First-principles data

- LaTiPd₂Zn (space group No. 119): OFR2 formation energy -0.55 eV/atom
- K₄OBrI (space group No. 107): r²SCAN static dielectric constant 7.9
- ZrSn₃S₅Se₃ (space group No. 160): HSE12s calculated band gap 1.08 eV
- K₂CdSnS₄ (space group No. 5), under uniaxial strain of -0.8% in the [010] direction: r²SCAN lattice constant a 9.661 Å, lattice constant b 8.836 Å, lattice constant c 7.208 Å, density 3.177 g/cm³, mean distance to the nearest neighbour 2.611 Å, shortest distance from K to its first shell of neighbours 3.042 Å; vs experiment: unstrained K2CdSnS4 (monoclinic): density = 3.209 g/cm³ (calculated from lattice parameters, X-ray)